r²SCAN+rVV10 gives H2 adsorbed on TiN(111), with a full layer of O in the places of the next N, and H on one O in three, carrying the product of O-H* + CoCp2 → O-Co(C5H5)* + CpH (cell footprint 0.93 nm²) (remark: not checked against measurements; the precursor's own reaction is doubtful) a molecular adsorption energy (negative if bound) of -0.10 eV.
HSE06-D3(BJ)//r²SCAN+rVV10 gives methoxo(methyl)bis(methylcyclopentadienyl)hafnium adsorbed on chlorinated monoclinic HfO2(-111) surface with 2.3 terminal and 6.9 bridging Cl atoms per nm² (cell footprint 1.31 nm²) (remark: not checked against measurements; includes the strain of a crowded layer) a molecular adsorption energy (negative if bound) of -0.96 eV.
HSE06-D3(BJ)//r²SCAN+rVV10 predicts that MoO2Cl2 adsorbed on a full inhibitor layer of pinacolborane (bound by HBpin + H* → BC6H12O2* + H2; 2.7 per nm²), less one molecule per cell, on a-Al2O3 slab with 7.2 surface OH per nm² (cell footprint 1.11 nm²) (remark: not checked against measurements; includes a rearrangement of the surface; one patch of a glass that a learned potential made; the slab has a lower form) has a molecular adsorption energy (negative if bound) of -1.64 eV.
r²SCAN+rVV10 gives dicarbonyl(methylcyclopentadienyl)(nitrosyl)molybdenum adsorbed on a full inhibitor layer of butanethiol (bound by BuSH → C4H9S* + ½ H2; 6.1 per nm²), less one molecule per cell, on bare W(110) (1.48 nm² cell) (remark: not checked against measurements; it binds more strongly between the inhibitors; the reference layer relaxed to a lower form) a molecular adsorption energy (negative if bound) of -0.65 eV.
r²SCAN+rVV10 predicts that tetrakis(dimethylamido)hafnium adsorbed on a full inhibitor layer of butanethiol (bound by BuSH → C4H9S* + ½ H2; 7.0 per nm²), less one molecule per cell, on clean rhodium (111) surface (cell footprint 0.99 nm²) (remark: not checked against measurements; r2SCAN+rVV10's magnetism here may be an artefact; the reference layer relaxed to a lower form) has a molecular adsorption energy (negative if bound) of -0.64 eV.
rev-vdW-DF2//r²SCAN+rVV10 predicts that tricarbonyl(trimethylenemethane)ruthenium adsorbed on a full inhibitor layer of (tert-butyl)(dimethylamino)dimethylsilane (bound by SiMe2(tBu)(NMe2) → SiC8H20N* + ½ H2; 1.9 per nm²) on clean ruthenium (0001) surface (cell footprint 1.57 nm²) (remark: not checked against measurements; it binds more strongly between the inhibitors) has a molecular adsorption energy (negative if bound) of -0.54 eV.
RPBE//r²SCAN+rVV10 gives H2O adsorbed on a full inhibitor layer of trimethoxy(propyl)silane (bound by Si(nPr)(OMe)3 → SiC6H15O3* + ½ H2; 1.8 per nm²) on bare Pt(111) (1.67 nm² cell) (remark: r2SCAN+rVV10 missed its lab check on layers' densities and losses) a molecular adsorption energy (negative if bound) of 0.22 eV.
rev-vdW-DF2//r²SCAN+rVV10 gives tetrakis(dimethylamido)hafnium adsorbed on a full inhibitor layer of 3-hexyne (bound by hexyne + H* → C6H11*; 2.8 per nm²), less one molecule per cell, on wurtzite-structure (B4) CoO(0001) with 5.7 bridging OH per nm², standing in for the native oxide of cobalt (cell footprint 1.40 nm²) (remark: not checked against measurements; it binds more strongly between the inhibitors; this method nearly closes the oxide's gap) a molecular adsorption energy (negative if bound) of -0.79 eV.
r²SCAN+rVV10 gives bis(cyclopentadienyl)ruthenium adsorbed on Cl-covered α-cristobalite SiO2(101) (Cl coverage 4.9 nm⁻²) (cell footprint 1.63 nm²) (remark: not checked against measurements) a molecular adsorption energy (negative if bound) of -0.50 eV.
ωB97M-V//r²SCAN+rVV10 gives H2 adsorbed on amorphous WO3 with 4.1 OH per nm² (a model of tungsten's native oxide), carrying the product of O-H* + Ru(C6H6)(chd) → O-Ru(C6H6)(chd·H)* (1.46 nm² cell) (remark: not checked against measurements; one patch of a glass that a learned potential made) a molecular adsorption energy (negative if bound) of -0.10 eV.
rev-vdW-DF2//r²SCAN+rVV10 predicts that tetrakis(ethylmethylamido)hafnium adsorbed on hydroxylated wurtzite ZnO(0001) (5.6 bridging OH/nm²) (cell footprint 1.08 nm²) (remark: not checked against measurements; includes a rearrangement of the surface; the polar slab has an unscreened field) has a molecular adsorption energy (negative if bound) of -2.73 eV.
HSE06-D3(BJ)//r²SCAN+rVV10 gives bis(ethylcyclopentadienyl)ruthenium adsorbed on a full inhibitor layer of aniline (bound by aniline + OH* → C6H6N* + H2O; 4.3 per nm²), less one molecule per cell, on a-InGaZnO4 slab with 6.9 surface OH per nm² (cell footprint 1.16 nm²) (remark: not checked against measurements; crowded by its periodic images; one patch of a glass that a learned potential made; the slab has a lower form) a molecular adsorption energy (negative if bound) of -0.95 eV.
optB88-vdW//r²SCAN+rVV10 predicts that HfCl4 adsorbed on a full inhibitor layer of pyridine (bound by pyridine → pyridine*; 1.9 per nm²), less one molecule per cell, on disordered RuO2 layer on Ru(0001), with 3.8 OH per nm² (a model of ruthenium's native oxide) (1.57 nm² cell) (remark: not checked against measurements; a better pose may have been missed; its electronic state is in doubt; one patch of a glass that a learned potential made) has a molecular adsorption energy (negative if bound) of -2.56 eV.
optB88-vdW//r²SCAN+rVV10 gives bis(ethylcyclopentadienyl)ruthenium adsorbed on a full inhibitor layer of bis(dimethylamino)dimethylsilane (bound by SiMe2(NMe2)2 + H* → SiC4H12N* + C2H7N; 2.0 per nm²) on OH-terminated a-MoO3 (4.1 OH/nm²) as a model for molybdenum native oxide (cell footprint 1.46 nm²) (remark: not checked against measurements; one patch of a glass that a learned potential made) a molecular adsorption energy (negative if bound) of -1.00 eV.
HSE06-D3(BJ)//r²SCAN+rVV10 gives tetrakis(dimethylamido)zirconium adsorbed on a full inhibitor layer of butanethiol (bound by BuSH + OH* → C4H9S* + H2O; 3.0 per nm²), less one molecule per cell, on hydroxylated m-ZrO2(-111) slab carrying 4.5 bridging OH per nm² (cell footprint 1.33 nm²) (remark: not checked against measurements; it binds more strongly between the inhibitors) a molecular adsorption energy (negative if bound) of -1.69 eV.
optB88-vdW//r²SCAN+rVV10 predicts that Mo(CO)6 adsorbed on a full inhibitor layer of 1,2,4-triazole (bound by triazole → C2H3N3*; 2.6 per nm²), less one molecule per cell, on clean molybdenum (110) surface (cell footprint 1.54 nm²) (remark: not checked against measurements; the adsorbed molecule has taken so much charge that it has all but reacted) has a molecular adsorption energy (negative if bound) of -3.45 eV.
rev-vdW-DF2//r²SCAN+rVV10 gives dicarbonyl(cyclopentadienyl)(ethyl)ruthenium adsorbed on a full inhibitor layer of aniline (bound by aniline → C6H6N* + ½ H2; 5.4 per nm²), less one molecule per cell, on bare Cu(111) (1.48 nm² cell) (remark: not checked against measurements) a molecular adsorption energy (negative if bound) of -0.51 eV.
optB88-vdW//r²SCAN+rVV10 gives H2 adsorbed on Si(100)-(2×1), with one H on each dimer atom, carrying the product of Si-H* + Ru(tmm)(CO)3 → Si-Ru(CO)3(tmm·H)* (cell footprint 1.18 nm²) (remark: not checked against measurements; the precursor's own reaction is doubtful) a molecular adsorption energy (negative if bound) of -0.05 eV.
optB88-vdW//r²SCAN+rVV10 predicts that tricarbonyl(trimethylenemethane)ruthenium adsorbed on a full inhibitor layer of (dimethylamino)trimethylsilane (bound by SiMe3(NMe2) → SiC5H14N* + ½ H2; 1.9 per nm²), less one molecule per cell, on clean iridium (111) surface (cell footprint 1.59 nm²) (remark: not checked against measurements) has a molecular adsorption energy (negative if bound) of -1.01 eV.
RPBE//r²SCAN+rVV10 gives (benzene)(1,3-cyclohexadiene)ruthenium adsorbed on bare C54-TiSi2(001) (1.57 nm² cell) (remark: not checked against measurements; the adsorbed molecule has a nearly broken bond; the slab has a lower form) a molecular adsorption energy (negative if bound) of -0.95 eV.
optB88-vdW//r²SCAN+rVV10 predicts that H2 adsorbed on Cu2O(100) with 5.6 bridging OH per nm² (a model of copper's native oxide), carrying the product of O-H* + MoO2(acac)2 → O-MoO2(acac)* + Hacac (cell footprint 1.43 nm²) (remark: not checked against measurements; the precursor's own reaction is doubtful) has a molecular adsorption energy (negative if bound) of -0.12 eV.
rev-vdW-DF2//r²SCAN+rVV10 predicts that bis(cyclopentadienyl)dihydridomolybdenum adsorbed on a full inhibitor layer of acetic acid (bound by AcOH + NH2* → C2H3O2* + NH3; 4.3 per nm²), less one molecule per cell, on amorphous Si3N4 with 4.3 NH2 and 4.3 NH per nm² (1.16 nm² cell) (remark: not checked against measurements; one patch of a glass that a learned potential made; the slab has a lower form) has a molecular adsorption energy (negative if bound) of -0.76 eV.